[HSE06 hybrid DFT] 2H-tungsten(IV) selenide, defect pair of a Re-on-W substitution and a Se-site vacancy (ReW–VSe): E(+/0) - E_VBM = 0.31 eV, E_CBM - E(+/0) = 1.14 eV, E(0/−) - E_VBM = 1.01 eV, E_CBM - E(0/−) = 0.44 eV
[r²SCAN with HSE06 band edges] GeSi₇ (P4̄3m), Sb-on-Ge substitution (SbGe): E(+/0) - E_VBM = 0.94 eV, E_CBM - E(+/0) = 0.03 eV
[HSE06 hybrid DFT] hafnium(IV) oxide (Pca2₁), defect pair of a Si-on-Hf substitution and an Y-on-Hf substitution (SiHf–YHf) (remark: the host may rearrange around Si_Hf–Y_Hf(+1); the host may rearrange around Si_Hf–Y_Hf(+2)): E(2+/+) - E_VBM = 0.41 eV, E_CBM - E(2+/+) = 5.67 eV
[r2SCAN meta-GGA] beta-trisilicon tetranitride (P6₃/m), defect pair of antisite Si on the N sublattice and antisite Si on the N sublattice (SiN–SiN): E(2+/0) - E_VBM = 0.52 eV, E(0/2−) - E_VBM = 4.31 eV
[DD-RSH-CAM] Na₂PbI₄ (Cmmm), I-site vacancy (VI), site 4g at 0.24 0 0 (remark: further charges may be stable): E(+/0) - E_VBM = 2.82 eV, E_CBM - E(+/0) = 1.58 eV, E(0/−) - E_VBM = 3.18 eV, E_CBM - E(0/−) = 1.22 eV
[HSE06 hybrid DFT] Ag2BeSiSe4 (I-4), Ag vacancy, site 2c at 0 0.5 0.25: E(0/−) - E_VBM = 0.09 eV, E_CBM - E(0/−) = 2.35 eV
[DD-RSH-CAM] AgCdInS₃ (Cm), S-site vacancy (VS), site 2a at 0.5 0 0.25: E(2+/0) - E_VBM = 0.62 eV, E_CBM - E(2+/0) = 1.10 eV
[HSE06 hybrid DFT] alpha-diterbium trisulfide, Li interstitial (Liᵢ) (remark: 4f levels left out): E(+/0) - E_VBM = 1.30 eV, E_CBM - E(+/0) = 0.02 eV